Simulation summary

When an isolated pair of neutral V and Fe atoms (lowest electronic state found, relative to the separate atoms) is calculated with scalar-relativistic r²SCAN (remark: not checked against measurements), the E_int at R = 0.2 Å is 11050.8 eV, the E_int at R = 0.25 Å is 6736.4 eV, the E_int at R = 0.3 Å is 4307.3 eV, the E_int at R = 0.35 Å is 2896.0 eV, the E_int at R = 0.4 Å is 2042.0 eV and the E_int at R = 0.45 Å is 1487.6 eV.